Simulation summary

crystal, symmetry, functional, remark, calculated energy band gap [eV]
S2Tl3, P21, r2SCAN+rVV10, -, 1.33
Tm2SiO5, P21/c, DFT (r2SCAN), 4f levels left out, 5.46
Li7Nb8O24, P1, hybrid DFT (HSE06), -, 2.34
GeO8Ti3, C222, DD-r2SCANH with spin-orbit coupling, -, 4.41
I3TeTl, P21/c, r2SCAN+rVV10, -, 1.07
AgAs2Ga3Te2, P-4m2, hybrid DFT (HSE06), -, 0.76
Ba3Sb2P, P-62m, hybrid DFT (HSE06), -, 0.84
CaGd4O7, C2/m, hybrid DFT (HSE06), -, 4.95